## diffusion of the interstitial F along the Σ3 (112)[1-10] symmetric tilt grain boundary in CsCl-type IrAl
PBEsol results
remark: not checked against measurements
defect segregation energy with respect to bulk IrAl (negative = bound): -2.04 eV